{"compound": "Mg4NiPt3", "space_group": "I4/mmm", "system": "(001) surface plane, a half layer of Pt termination above 2 Mg", "method": "r²SCAN", "tensile surface stress averaged over directions [N/m]": 1.2}
{"compound": "TiFeRhAl", "space_group": "F-43m", "system": "(100) surface plane, a half layer of FeRh termination above TiAl", "method": "r²SCAN", "tensile surface stress averaged over directions [N/m]": 2.3}
{"compound": "K2FeP2O7", "space_group": "P-42_1m", "system": "(001) surface plane, 2 K termination above 2 O", "method": "r²SCAN+U", "tensile surface stress averaged over directions [N/m]": -0.4}
{"compound": "TmCuSn", "space_group": "P6_3/mmc", "system": "(21-30) surface plane, a half layer of Tm termination above CuSn", "method": "r²SCAN", "tensile surface stress averaged over directions [N/m]": 0.8}
{"compound": "Li2Tm3Ge3", "space_group": "Cmcm", "system": "(100) surface plane, Li2Tm3Ge3 termination above Li2Tm3Ge3", "method": "r²SCAN", "tensile surface stress averaged over directions [N/m]": 0.7}
{"compound": "Cd4BeS5", "space_group": "I-4", "system": "(210) surface plane, S termination above Cd4BeS3", "method": "r²SCAN", "tensile surface stress averaged over directions [N/m]": 0.1}
{"compound": "RbGdTe4", "space_group": "P4/nbm", "system": "(001) surface plane, a half layer of Rb termination above 2 Te", "method": "r²SCAN+rVV10", "remark": "The ionisation energy lies outside the usual range, so it may be wrong", "tensile surface stress averaged over directions [N/m]": -0.1}
{"compound": "Y4GaCBi", "space_group": "Cmcm", "system": "(010) surface plane, Y termination above Y and Bi", "method": "r²SCAN", "tensile surface stress averaged over directions [N/m]": 0.5}
{"compound": "Ag2HgSiTe2Se2", "space_group": "C2", "system": "(100) surface plane, Ag termination above Te", "method": "r²SCAN+rVV10", "tensile surface stress averaged over directions [N/m]": 0.2}
{"compound": "shandite-type Pd3Pb2Se2", "system": "(01-12) surface plane, a half layer of PdPb2 termination above Se", "method": "r²SCAN", "tensile surface stress averaged over directions [N/m]": 0.5}
{"compound": "ScRh2Ge", "space_group": "I4/mmm", "system": "(101) surface plane, a half layer of Ge termination above Rh", "method": "r²SCAN", "tensile surface stress averaged over directions [N/m]": 0.9}
{"compound": "alpha-Sr2VO4", "space_group": "I4/mmm", "system": "(101) surface, ending in half a plane of O over Sr", "method": "r²SCAN", "tensile surface stress averaged over directions [N/m]": 0.2}
{"compound": "ZrIr2", "space_group": "Fd-3m", "system": "(311) surface plane, a half layer of Ir termination above Zr", "method": "r²SCAN", "tensile surface stress averaged over directions [N/m]": 2.8}
{"compound": "Rh2MnGa", "space_group": "Fm-3m", "system": "(111) surface plane, a half layer of Mn termination above Rh", "method": "r²SCAN", "tensile surface stress averaged over directions [N/m]": 2.2}
{"compound": "ordered GeTe0.5Se0.5", "space_group": "R-3m", "system": "(10-11) surface plane, a half layer of Se termination above Ge", "method": "r²SCAN", "tensile surface stress averaged over directions [N/m]": 0.1}
{"compound": "Ti6Ni7Al16", "space_group": "Fm-3m", "system": "(100) surface plane, a half layer of Ni termination above Ti", "method": "r²SCAN", "tensile surface stress averaged over directions [N/m]": 0.7}
{"compound": "Sr13Rh2", "space_group": "P-1", "system": "(132) surface plane, Sr (out of Sr9Rh2) termination above 2 Sr, Sr8Rh2 (out of Sr9Rh2) and 2 Sr", "method": "r²SCAN", "tensile surface stress averaged over directions [N/m]": 0.2}
{"compound": "DyCoIn5", "space_group": "P4/mmm", "system": "(100) surface plane, a half layer of In termination above DyCoIn2", "method": "r²SCAN", "tensile surface stress averaged over directions [N/m]": 1.9}
{"compound": "Y12Ni6Sn", "space_group": "Im-3", "system": "(110) surface, ending in half a plane of Sn over YNi", "method": "r²SCAN", "tensile surface stress averaged over directions [N/m]": 0.4}
{"compound": "Cu3Si", "space_group": "Pmmn", "system": "(010) surface, ending in half a plane of CuSi over 2 Cu", "method": "r²SCAN", "tensile surface stress averaged over directions [N/m]": 1.2}
{"compound": "YSc2InO", "space_group": "P4/mmm", "system": "(101) surface plane, a half layer of ScInO termination above YSc", "method": "r²SCAN", "tensile surface stress averaged over directions [N/m]": 1.2}
{"compound": "La4AsS3", "space_group": "I4/mmm", "system": "(100) surface, ending in La4AsS3 over La4AsS3", "method": "r²SCAN+rVV10", "tensile surface stress averaged over directions [N/m]": 1.1}
{"compound": "DyPt2Ge2", "space_group": "P4/nmm", "system": "(100) surface, ending in DyPt2Ge2 over DyPt2Ge2", "method": "r²SCAN", "tensile surface stress averaged over directions [N/m]": 2.1}
{"compound": "B2 MnNi", "space_group": "Pm-3m", "system": "(111) surface plane, a half layer of Ni termination above Mn", "method": "r²SCAN", "tensile surface stress averaged over directions [N/m]": 2.5}
{"compound": "SrAgAl6", "space_group": "P4/mmm", "system": "(102) surface plane, Al termination above Al and Al", "method": "r²SCAN", "tensile surface stress averaged over directions [N/m]": 0.6}
{"compound": "Np2Se5", "space_group": "P4_2/nmc", "system": "(001) surface plane, 2 Se termination above Np", "method": "r²SCAN", "tensile surface stress averaged over directions [N/m]": 0.3}
{"compound": "LaIn2", "space_group": "Imma", "system": "(101) surface, ending in La over 2 In", "method": "r²SCAN", "tensile surface stress averaged over directions [N/m]": 1.5}
{"compound": "Sc2WO6", "space_group": "P4_2/mnm", "system": "(100) surface plane, O termination above 2 O", "method": "r²SCAN", "tensile surface stress averaged over directions [N/m]": 0.1}
{"compound": "BiNbO4", "space_group": "P-1", "system": "(010) surface, ending in 2 O over Bi", "method": "r²SCAN", "tensile surface stress averaged over directions [N/m]": 1.7}
{"compound": "LaMoO4", "space_group": "C2/c", "system": "(11-1) surface plane, a half layer of O termination above Mo, O, O, La, O, O, La, O, O, Mo, 2 O and Mo", "method": "r²SCAN+U", "tensile surface stress averaged over directions [N/m]": -1.2}
{"compound": "Y3GaS", "space_group": "Cmcm", "system": "(001) surface, ending in half a plane of YGa over Y", "method": "r²SCAN+rVV10", "tensile surface stress averaged over directions [N/m]": 0.4}
{"compound": "CaMg2Bi2", "space_group": "P-3m1", "system": "(0001) surface, ending in Mg over Bi", "method": "r²SCAN+rVV10", "tensile surface stress averaged over directions [N/m]": 0.2}